Calculations on the removal of one surface atom as GeCl2(g) on Ge(111), with one H on each top Ge atom, after adsorbing 3.2 HCl per nm² (1.25 nm² cell) with HSE06//r2SCAN+rVV10 (remark: not checked against measurements; a rebuilt layer, which a real surface needn't reach; an upper bound) yield a removal energy at the easiest site found, with any ligands taken from the surface of 2.90 eV. With r2SCAN+rVV10, we obtain for the removal of one surface atom as C(g) on diamond(111), with one H on each top C atom, after adsorbing 2.3 O per nm² (0.88 nm² surface cell) (remark: not checked against measurements; an upper bound) a removal energy at the easiest site found, with any ligands taken from the surface of 12.22 eV. With HSE06//r2SCAN+rVV10, we obtain for the removal of one surface atom as NH3(g) on (10-10) face of GaN, capped with one F per top-layer Ga and one H per top-layer N, after adsorbing 6.1 HF per nm² (0.99 nm² surface cell) (remark: not checked against measurements; a rebuilt layer, which a real surface needn't reach; an upper bound) a removal energy at the easiest site found, with any ligands taken from the surface of 1.28 eV.